formula  symmetry  case  method  remark  result  experiment
GeSb2Se4  R3m  -  PBE  -  theoretical E_g (direct) 0.343 eV  -
zinc thiogallate  #121  (101) surface, 4.6 Å film  r2SCAN  -  E_vac − E_CBM 4.11 eV  -
Mo1 O8 Pb2 W1  #82  -  PBE0@PBE  -  theoretical band-gap energy 4.71 eV  -
Si6 Ta2 Zr1  #21  neutral Ta vacancy, 36-atom cell, from the pure elements  PBE  -  energy of formation 3.96 eV  -
Mo1 Ta2 W2  #160  Ag-on-Mo substitution, 1 in 7  PET-OMat-S (machine-learned potential)  -  substitutional energy 2.37 eV  -
fluorite-type cobalt disilicide  -  Ga-on-Si substitution, 1 in 16  LDA  doubtful: it includes the strain energy of another functional's geometry  substitutional energy 0.72 eV  -
Mo2 O9 W1  #164  -  MACE-MPA-0 (machine-learned potential)  -  shear modulus (VRH average) 109.4 GPa; E_VRH 276.5 GPa; maximum zone-centre phonon frequency ω_max of the modelled cell 978.4 cm^-1  -
Nb2CAs MAX phase  #194  neutral C vacancy, 32-atom cell  AM05  -  density of electronic states g(E) within roughly 0.4 eV on either side of the Fermi level 0.357 states/eV per atom  -
Nb2 O1 Si1  #5  -  PBEsol  -  K_0 207 GPa  -
Mg4SnSiO8  F-43m  -  vdW-DF-cx  doubtful  hole conductivity effective mass (directional harmonic mean) 3.528 m0  -
tin triphosphide  #166  neutral native P interstitial, 32-atom cell  LDA  -  density of electronic states g(E) within roughly 0.4 eV on either side of the Fermi level 0.258 states/eV per atom  -
Ca1 Co1 Ni1 P2  #119  (100) surface, 7.7 Å film  PBEsol  -  density of electronic states g(E) within roughly 0.2 eV on either side of the Fermi level 0.573 states/eV per atom; highest spin moment of any atom 0.004 μ_B  -
Al1 Ga3 In2 N6  #157  -  r2SCAN  doubtful: it includes the strain energy of another functional's geometry  formation energy per atom -0.59 eV atom⁻¹  -
sodium tetrathiostannate  #114  (001) surface, 10.4 Å film  PBEsol  -  ionization energy 5.91 eV  -
Hf2 N4 Ti1 Zr1  #160  -  PBEsol  -  unit cell dimension a 3.145 Å; unit-cell parameter c 30.73 Å  -
Bi1 Sb3 Se2 Te4  #6  -  PBE+D3(BJ)  -  volume 30.1 Å³ per atom  -
cotunnite-type calcium fluoride  -  (001) surface, 13.9 Å film  PBE  -  E_vac − E_CBM 1.02 eV  -
In1 Pb1 Te2  #123  (110) surface, 12.6 Å film  LDA  doubtful: it includes the strain energy of another functional's geometry  E_surf 0.31 J m⁻²  -
Nb2CN  R-3m  (11-20) surface, 7.8 Å film  MACE-MPA-0 (machine-learned potential)  -  E_surf 2.13 J m⁻²  -
Al1 In1 N2  #156  (11-20) surface, 8.3 Å film  HSE06@PBE  -  theoretical band-gap energy 2.10 eV  Al0.5In0.5N (alloy, wurtzite, P63mc): optical gap 2.56 eV (film, sputtered on sapphire, degenerate n-type 10^20-10^21 cm-3, Burstein-Moss shifted)
Al3 As1 Ga2 Sb4  #8  -  PET-OMAD-S (machine-learned potential)  -  shear modulus (VRH average) 29.08 GPa; E_VRH 73.57 GPa; maximum zone-centre phonon frequency ω_max of the modelled cell 330.8 cm^-1; alloy formation enthalpy from the Cm parent compounds Ga5AsSb4 and Al5AsSb4 6.106 meV per atom; VRH Poisson's ratio 0.265; theoretical Vickers hardness (H_v, empirical model) 4.392 GPa  -
distrontium cuprate  #71  (100) surface, 3.6 Å film  PBE  -  work function Φ 1.50 eV  -
Ir1 Si4 Ti3  #6  -  PET-MAD-S 1.6 (machine-learned potential)  -  shear modulus (VRH average) 75.24 GPa; E_VRH 192.6 GPa; VRH Poisson's ratio 0.280  -
Ga5AlPAs5  P3m1  -  PBE  -  unit cell dimension a 4.021 Å; unit-cell parameter c 19.88 Å  -